{"compound": "interstitial chlorine just below the Co/Si-terminated (100) surface of CoSi", "system": "Cl: 1.3 at./nm², strongest-binding site 2.15–4.3 Å deep", "method": "BEEF-vdW on rescaled rev-vdW-DF2 geometries", "remark": "the same calculation in rev-vdW-DF2 missed its lab check on pure metals; metastable, as a structure with a displaced host atom lies over 1 eV lower", "E_rel with respect to Cl_ads [eV]": 9.82}